Ru(0001), with a full layer of H in fcc hollows, C atom (in C6H18N3Sn; bonded to 3 H and N; one of 6 alike) of reacted Sn(NMe2)4 (split into C6H18N3Sn (on Ru) and C2H7N (with H from the slab, with no bond to the surface)), coverage 0.99 per nm² | r2SCAN ΔSCF on r2SCAN+rVV10 geometries (remark: not checked against measurements; other products may be lower; the hole is probably overscreened in this small cell; a charge-transfer final state, so the main line may lie higher) | core-level C 1s binding-energy shift (relative to C bonded to 3 H and N in gaseous Sn(NMe2)4, after adding the adsorbate-free surface's work function) -0.59 eV | final-state (screening) part of the C 1s shift (relative to C bonded to 3 H and N in gaseous Sn(NMe2)4, after adding the adsorbate-free surface's work function) -1.36 eV